First-principles data

## Cs3Al2Sb3 (space group P21/m), Gd on Cs's site, site 2e at 0.96 0.25 0.6
r2SCAN+rVV10 with HSE06 band edges results
full width at half maximum of the emission band at 300 K for electron capture at charge +2: 0.25 eV

## monoclinic Sc2SrF8 (space group C2/m), S_F center, 4g site at (0, 0.26, 0)
r2SCAN with HSE06 band edges results
remark: further charges may be stable
FWHM at 300 K of the luminescence from hole capture by a centre of charge -1: 0.72 eV

## orthorhombic Y2CaO4 (space group Cmcm), v_Y center
r2SCAN with HSE06 band edges results
remark: further charges may be stable
full width at half maximum of the emission band at 300 K for electron capture at charge -2: 0.63 eV

## GaLiSi2O6 clinopyroxene (space group C2/c), Si_Ga center
r2SCAN with HSE06 band edges results
remark: further charges may be stable; The perfect crystal gains by a distortion that a defect or a carrier set off in another calculation, so it is probably unstable at 0 K, and these numbers are for the undistorted form
FWHM at 300 K of the luminescence from hole capture by a centre of charge 0: 0.90 eV

## Y3ScO6 (space group R-3), Cl on O's site, site 18f at 0.03 0.21 0.4
DFT-HSE06 results
FWHM at 300 K of the luminescence from hole capture by a centre of charge 0: 0.71 eV

## monoclinic Ga2Na2GeO6 (space group C2/m), v_O center, Wyckoff position 8j (0.22, 0.16, 0.69)
r2SCAN with HSE06 band edges results
remark: further charges may be stable
FWHM at 300 K of the luminescence from hole capture by a centre of charge +1: 0.72 eV

## calcite-type InBO3, v_O center
r2SCAN with HSE06 band edges results
FWHM at 300 K of the luminescence from hole capture by a centre of charge 0: 0.78 eV

## tetragonal Sn2Ba3O7 (space group I4/mmm), Sn_i center
r2SCAN with HSE06 band edges results
remark: further charges may be stable
FWHM at 300 K of the luminescence from hole capture by a centre of charge +2: 0.60 eV

## orthorhombic MgCaSrSbAs (space group Cmc2_1), C_Sb center
r2SCAN+rVV10 with HSE06 band edges results
remark: further charges may be stable
full width at half maximum of the emission band at 300 K for electron capture at charge 0: 0.34 eV

## alpha-AlLi5O4, Ho_Li center, Wyckoff site 8c, atomic coordinates 0.17, 0.62, 0.61
r2SCAN with HSE06 band edges results
remark: further charges may be stable
FWHM at 300 K of the luminescence from hole capture by a centre of charge +1: 0.85 eV

## tetragonal Sn2TiO4 (space group P4_2/mbc), Nb_Ti center
r2SCAN with HSE06 band edges results
FWHM at 300 K of the luminescence from hole capture by a centre of charge 0: 0.57 eV

## 1:2 ordered perovskite Ta2MgBa3O9, N_O center, 3e Wyckoff site, (x, y, z) = (0.5, 0, 0)
r2SCAN with HSE06 band edges results
full width at half maximum of the emission band at 300 K for electron capture at charge 0: 0.67 eV

## tetragonal AgCsO (space group I4/mmm), Ag_i center
r2SCAN+rVV10 with HSE06 band edges results
FWHM at 300 K of the luminescence from hole capture by a centre of charge -1: 0.31 eV

## ferroelectric orthorhombic HfO2, Ni_Hf center
DFT-HSE06 results
full width at half maximum of the emission band at 300 K for electron capture at charge -1: 0.73 eV

## monoclinic Al3InN4 (space group Cm), N_In center
r2SCAN with HSE06 band edges results
full width at half maximum of the emission band at 300 K for electron capture at charge +1: 0.64 eV

## CaGeO3 (space group P-1), N on O's site, site 2i at 0.2 0.98 0.38
r2SCAN with HSE06 band edges results
remark: further charges may be stable
full width at half maximum of the emission band at 300 K for electron capture at charge 0: 0.71 eV